At the PBE level, an isolated sheet of ordered Hf0.75Zr0.25SeTe (-1.5% biaxial strain in its plane) shows a calculated band gap of 0.0 eV.